When C3 Ta2 Zr1 [I4/mmm, no. 139] (uniaxial strain ε = -2.4% along [100]) is calculated with SevenNet-0 (machine-learned potential), the energy relative to the unstrained cell is 6.582 meV/atom and the uniaxial stress, positive in tension is -7.399 GPa.

When C10H12O8 [P-1, no. 2] is calculated with HSE06+D3(BJ) (remark: doubtful: the cell isn't fully relaxed), the calculated band gap is 4.65 eV.

We ran GGA-PBEsol on Mn2 Mo3 Ni3 Pt2 [P4/mmm, no. 123] (-2% equibiaxial strain in (110)) and found that its strain normal to the (110) plane is 2.288 %.

When Cu1 S1 Se1 Tl1 [P-4, no. 81] is calculated with r²SCAN, the formation energy is -0.31 eV/atom.

We ran HSE on As1 In1 Se1 Zn1 [R3m, no. 160] (under biaxial strain of +4.5% in the (0001) plane, other dimensions fixed) and found that its onset of strong absorption (10 per μm) is 2.290 eV, its reflectance at 589 nm is 26.74 %, its refractive index at 589 nm is 3.093, its extinction coefficient at 589 nm is 0.367, its refractive index at 193 nm is 1.582 and its extinction coefficient at 193 nm is 2.004.

When Ta4Rh [I4/m] (+1.5% biaxial strain in the (001) plane) is calculated with GGA-PBEsol, the density of states within about 0.2 eV of the Fermi level is 0.725 states/eV per atom, the energy relative to the unstrained cell is 6.700 meV/atom and the mean in-plane stress, positive in tension is 4.322 GPa.

When As4S3Te3 [Cm] (on the lattice of Sb4S3Te3) is calculated with B3LYP, the calculated smallest direct gap is 1.194 eV.

When C5 Si3 W2 [Imm2, no. 44] (uniaxial strain ε = +3% along [010]) is calculated with r²SCAN (remark: doubtful: the cells may differ in a second way, such as a distortion that only some of them made, so their differences needn't come from the stated change), the volume is 11.4 Å³/atom.